ωB97M-V/C-PCM//B3LYP-D4 predicts that the aqueous cleavage of the Si-O bond of Si(OSi(OH)3)2(OH)-OSi(OH)3 (a cluster model of SiO2) by HF (explicit solvation by 3 further H2O, 1 mol dm⁻³ etchant, by an associative mechanism) (remark: this method missed its lab check) has a maximum Gibbs energy rise from the reactants or any minimum to a later transition state at 25 °C of 67.3 kJ mol⁻¹ and a common logarithm of the transition-state theory (TST) rate per bond per second in 1 molar etchant at 25 °C of 1.0.
ωB97M-V/SMD//B3LYP-D4 predicts that the Si(NH2)3-NHSiH3 + HCl reaction in water (Si–N bond breaking, silicon nitride cluster model) (with 3 additional explicit waters, etchant as a preformed complex at 1 M, direct adduct-free alternative to the lowest pathway located) (remark: this method missed its lab check; ωB97M-V's Si-N barriers are far below those from measured etch rates) has a maximum Gibbs energy rise from the reactants or any minimum to a later transition state at 25 °C of 137.3 kJ mol⁻¹.
r2SCAN-D4/SMD//B3LYP-D4 gives the aqueous cleavage of the Sn-O bond of Sn(OH)3-OGa(OH)2(H2O) (a cluster model of an oxide of In, Ga, Zn or Sn, such as IGZO or ITO) by water (hydrolytic cleavage in neat water with 3 additional explicit waters) (remark: this method missed its lab check; the metal has fewer neighbors than in many solids, so may react far more easily than its film; the metal may hold too few waters; ωB97M-V's barriers on metals are below measured ones; forms with a further bridge, which can be much lower, were left out) a maximum Gibbs energy rise from the reactants or any minimum to a later transition state at 25 °C of 43.5 kJ mol⁻¹ and a log10 of the Eyring rate constant per bond (s⁻¹) in pure water at 25 °C of 5.2.
r2SCAN-D4/SMD//B3LYP-D4 gives the aqueous-phase reaction of HF2⁻ with Si(SiH3)2F-SiH3 (Si cluster model) that breaks the Si-Si bond (plus 3 explicit H2O, etchant conc. 1 M, proceeding associatively on a path other than the lowest found) (remark: this method missed its lab check; rough, as a constrained structure stands in for a saddle) a maximum Gibbs energy rise from the reactants or any minimum to a later transition state at 25 °C of 80.5 kJ mol⁻¹.
r2SCAN-D4/SMD//B3LYP-D4 predicts that the aqueous cleavage of the Ga-P bond of Ga(OH)2(H2O)-PH2 (a cluster model of GaP) by water (helped by NH3) (3 further explicit waters, etchant at 1 mol/L, hydrolysis) (remark: this method missed its lab check; the metal has fewer neighbors than in many solids, so may react far more easily than its film; the metal may hold too few waters; ωB97M-V's barriers on metals are below measured ones) has a maximum Gibbs energy rise from the reactants or any minimum to a later transition state at 25 °C of 71.4 kJ mol⁻¹ and a common logarithm of the transition-state theory (TST) rate per bond per second in 1 molar etchant at 25 °C of 0.3.
r2SCAN-D4/SMD//B3LYP-D4 gives H3PO4 attack on Si(OH)3-OH in water with cleavage of the Si-O bond (plus 3 explicit H2O, etchant conc. 1 M, proceeding associatively on a path other than the lowest found) (remark: this method missed its lab check) a maximum Gibbs energy rise from the reactants or any minimum to a later transition state at 25 °C of 50.9 kJ mol⁻¹.
LC-ωPBE-D3(BJ)/SMD//B3LYP-D4 gives the aqueous cleavage of the Si-H bond of Si(OSiH3)3-H (a cluster model of silicon's native oxide) by HF with HCl (microsolvated by 3 additional H2O, c(preassociated etchant) = 1 mol/L, associative path) (remark: this method missed its lab check) a maximum Gibbs energy rise from the reactants or any minimum to a later transition state at 25 °C of 89.8 kJ mol⁻¹ and a log10 of the per-bond transition state theory rate in s⁻¹ at 25 °C with 1 M preformed etchant complex of -2.9.
LC-ωPBE-D3(BJ)/SMD//B3LYP-D4 predicts that hydrolytic cleavage of the silicon–oxygen bond of the SiO2 model compound Si(OSiH3)(OH)2-OSiH3 by H2O in an aqueous medium (extra explicit H2O: 3, medium: pure water, path: associative, not the lowest found) (remark: this method missed its lab check) has a maximum Gibbs energy rise from the reactants or any minimum to a later transition state at 25 °C of 91.2 kJ mol⁻¹.
ωB97M-V/C-PCM//B3LYP-D4 predicts that aqueous acid attack by H3O⁺ on cluster-modeled SiO2 (Si(OSiH3)3-OSiH3) with hydrolytic Si-O bond rupture (explicit solvation by 3 further H2O, 1 mol dm⁻³ etchant, by an associative mechanism) (remark: this method missed its lab check; the vibrations don't confirm a saddle; probably too high, as the hydronium must stay beside the bond) has a maximum Gibbs energy rise from the reactants or any minimum to a later transition state at 25 °C of 109.3 kJ mol⁻¹ and a common logarithm of the transition-state theory (TST) rate per bond per second in 1 molar etchant at 25 °C of -6.4.
LC-ωPBE-D3(BJ)/SMD//B3LYP-D4 predicts that the aqueous cleavage of the Si-Si bond of Si(SiH3)(SnH3)(OH)-SiH3 (a cluster model of SiGeSn) by HF2⁻ (3 further explicit waters, etchant at 1 mol/L, an alternative to the lowest path found, associative path) (remark: this method missed its lab check; rough, as a constrained structure stands in for a saddle) has a maximum Gibbs energy rise from the reactants or any minimum to a later transition state at 25 °C of 115.3 kJ mol⁻¹.
ωB97M-V/C-PCM//B3LYP-D4 predicts that the wet chemical oxidation of the Si-Si bond in silicon (cluster model Si(OH)3-SiH3) by aqueous HO2⁻ (1 further explicit water, etchant at 1 mol/L, multistep oxidation) (remark: this method missed its lab check; with so few waters the separated reactants lie too high, so the etchant seems too reactive) has a maximum Gibbs energy rise from the reactants or any minimum to a later transition state at 25 °C of 25.8 kJ mol⁻¹ and a common logarithm of the transition-state theory (TST) rate per bond per second in 1 molar etchant at 25 °C of 8.3.
LC-ωPBE-D3(BJ)/SMD//B3LYP-D4 predicts that the hydrolytic cleavage of the Si–H bond in SiF3-H in liquid water (extra explicit H2O: 3, medium: pure water, path: associative, not the lowest found) (remark: this method missed its lab check; rough, as a constrained structure stands in for a saddle) has a maximum Gibbs energy rise from the reactants or any minimum to a later transition state at 25 °C of 65.2 kJ mol⁻¹.
LC-ωPBE-D3(BJ)/SMD//B3LYP-D4 gives the aqueous oxidation of the Si-Si bond of SiH(SiH3)2-SiH3 (a cluster model of silicon) by H2O2 with H3O⁺ (1 mol dm⁻³ preassociated etchant, 3 further water molecules treated explicitly, oxidation in one elementary step) (remark: this method missed its lab check) a maximum Gibbs energy rise from the reactants or any minimum to a later transition state at 25 °C of 165.1 kJ mol⁻¹ and a log10 of the per-bond transition state theory rate in s⁻¹ at 25 °C with 1 M preformed etchant complex of -16.1.
r2SCAN-D4/SMD//B3LYP-D4 predicts that Si-N bond breaking in silicon nitride (modeled by the cluster Si(NH2)3-NH2) by H2O with assistance from F⁻ in aqueous solution (plus 3 explicit H2O, etchant conc. 1 M, proceeding associatively on a path other than the lowest found) (remark: this method missed its lab check; ωB97M-V's Si-N barriers are far below those from measured etch rates) has a maximum Gibbs energy rise from the reactants or any minimum to a later transition state at 25 °C of 88.7 kJ mol⁻¹.
ωB97M-V/C-PCM//B3LYP-D4 gives aqueous-phase Si–O bond scission in the SiO2 cluster model Si(OH)2F-OSiH3 by HF in the presence of HCl (microsolvated by 3 additional H2O, c(preassociated etchant) = 1 mol/L, associative path) (remark: this method missed its lab check) a maximum Gibbs energy rise from the reactants or any minimum to a later transition state at 25 °C of 51.3 kJ mol⁻¹ and a log10 of the per-bond transition state theory rate in s⁻¹ at 25 °C with 1 M preformed etchant complex of 3.8.
ωB97M-V/SMD//B3LYP-D4 gives the aqueous cleavage of the Si-N bond of Si(OH)3-NH2 (a cluster model of silicon nitride) by water (helped by H2SO4) (3 further explicit waters, etchant at 1 mol/L, its parts already together, associative path) (remark: this method missed its lab check; ωB97M-V's Si-N barriers are far below those from measured etch rates) an effective activation Gibbs energy at 25 °C (maximum rise above the lowest preceding minimum, reactants and off-path minima included) of 31.1 kJ mol⁻¹ and a log10 of the per-bond transition state theory rate in s⁻¹ at 25 °C with 1 M preformed etchant complex of 7.3.